DFT results

Calculations on Sr3Fe2O4F2 (I4/mmm) with DFT-PBEsol yield a formation energy of -2.47 eV/atom.
With r2SCAN-L, we obtain for RuGaCl$_6$ (R$\bar{3}$) (remark: doubtful: it includes the strain energy of another functional's geometry) a formation energy of -0.88 eV/atom.
Calculations on Pt$_2$PbSn (Fdd2) with optB88-vdW (remark: doubtful: it includes the strain energy of another functional's geometry) yield a formation energy of -0.40 eV/atom.
With PET-OMat-S (machine-learned potential), we obtain for Ga$_3$N$_2$As (R3) a formation energy of -0.17 eV/atom.
Calculations on Bi$_3$SbTe$_3$ (P2$_1$/m) with DFT-PBEsol yield a formation energy of -0.09 eV/atom.
Calculations on Pb$_3$ZrTi$_2$O$_9$ (Pm) with WC (remark: doubtful: it includes the strain energy of another functional's geometry) yield a formation energy of -2.42 eV/atom.
Calculations on FeRuPt$_4$Ni$_4$ (P4mm) with r2SCAN+rVV10 (remark: doubtful: it includes the strain energy of another functional's geometry) yield a formation energy of -0.07 eV/atom.
With DFT-PBEsol, we obtain for Hf5TaNbC3 (P3m1) a formation energy of -0.46 eV/atom.
With DFT-PBEsol, we obtain for AlAg2NaCl6 (R3, No. 146) a formation energy of -1.16 eV/atom.
With DFT-HSE06, we obtain for Ni8Sn3 (C2/m) a formation energy of -0.14 eV/atom.
Calculations on SrAu$_2$GeS$_2$Se$_2$ (P2$_1$2$_1$2) (P21212 ordering, 54% unlike pairs) with DFT-r2SCAN yield a formation energy of -0.79 eV/atom.
With DFT-PBEsol, we obtain for BaGe3Te4 (Pm) a formation energy of -0.45 eV/atom.